First-principles data

r2SCAN meta-GGA predicts that a N–C defect pair (N_i–C_i) in 4H-silicon carbide [P63mc] (4H polytype, charge -1, C1 symmetry, local vibrational mode: the 6th highest of 7, in a phonon gap) (remark: its lab check passed, but had no case like this) has a harm. freq. of 699 cm⁻¹ and a harmonic wavenumber after ¹⁴N → ¹⁵N isotopic substitution at the defect N atom of 696 cm⁻¹.